Computed values

GeAs4STe6 (#164) by r2SCAN+SOC (remark: doubtful: it includes the strain energy of another functional's geometry) → formation enthalpy 0.0 eV atom⁻¹